First-principles data

We ran r2SCAN+U+rVV10 on K2TlCrI6 (R-3) and found that its ΔHf is -0.99 eV per atom.

We ran DFT (r2SCAN) on Mg2Ir3PdSn4 (P-4m2) and found that its nearest-neighbour Ir–Sn distance is 2.58 Å, its nearest-neighbour Pd–Sn distance is 2.63 Å and its nearest-neighbour Mg–Ir distance is 3.12 Å.

We ran r2SCAN+U on BaEr2CoO5 (Pnma) (remark: 4f levels left out) and found that its formation energy relative to the convex hull is 0.0 meV per atom, its density is 8.38 g cm⁻³ and its net magnetic moment excluding 4f moments is 0.00 μB per formula unit.

We ran DFT (r2SCAN) on SrAuGa6 (P4/mmm) and found that its density of states at the Fermi energy including spin-orbit interaction is 0.29 per eV per atom.

We ran DFT (r2SCAN) on Pd5SbP (P4/mmm) and found that its Pd 4d PDOS per atom integrated over occupied states is 9.3, its EF-referenced center of mass of the occupied Pd 4d partial DOS is -3.46 eV, its Sb 5s PDOS per atom integrated over occupied states is 1.6, its EF-referenced center of mass of the occupied Sb 5s partial DOS is -10.13 eV, its Sb 5p PDOS per atom integrated over occupied states is 3.3 and its EF-referenced center of mass of the occupied Sb 5p partial DOS is -4.54 eV.

When TlCaCeBr6 (P-31c) is calculated with r2SCAN+U, the Br 4p PDOS per atom integrated over occupied states is 5.5 and the mean energy of the filled bromine 4p states measured from the valence band edge is -2.29 eV.

We ran r2SCAN+rVV10 on Ba2InBi2 (Cmc21) and found that its average interband ε₂ between 800 and 2500 nm is 7.2.

When KFe(HPO3)2 (P63mc) is calculated with r2SCAN+U, the electron effective mass m* is 6.90 m₀.

When Mn3Te8 (R-3) is calculated with r2SCAN+rVV10, the ΔHf is -0.30 eV per atom.

We ran DFT (r2SCAN) on Ba2RhZn6 (P-3m1) and found that its interband imaginary permittivity ε″ at 3 eV is 7.4 and its interband imaginary permittivity ε″ at 5 eV is 4.4.

When WRh6Zn5 (Cmmm) is calculated with DFT (r2SCAN), the density of states at the Fermi energy including spin-orbit interaction is 0.37 per eV per atom and the E_coh (SOC) is 4.32 eV per atom.

We ran r2SCAN+U on Ba4CaCu2Fe4F28 (C2) and found that its formation energy relative to the convex hull is 48 meV per atom and its density is 4.49 g cm⁻³.

When PdCu6Ga (P-6m2) is calculated with DFT (r2SCAN), the interband imaginary permittivity ε″ at 0.5 eV is 127, the interband imaginary permittivity ε″ at 0.75 eV is 62, the interband imaginary permittivity ε″ at 1 eV is 34, the interband imaginary permittivity ε″ at 1.25 eV is 24, the interband imaginary permittivity ε″ at 1.5 eV is 26 and the interband imaginary permittivity ε″ at 2 eV is 17.

We ran DFT (r2SCAN) on Sc2NiRhAl4 (Amm2) and found that its atomic volume is 16.4 Å³/atom.

We ran DFT (r2SCAN) on Hf3FeRu4 (P4/mmm) and found that its position of the reflectivity dip is 440 nm and its minimum reflectance of the dip is 50 %.

When Fr2LiGdI6 (Fm-3m) is calculated with r2SCAN+rVV10, the nearest-neighbour Li–I distance is 2.95 Å, the nearest-neighbour Gd–I distance is 3.02 Å and the nearest-neighbour Fr–I distance is 4.22 Å.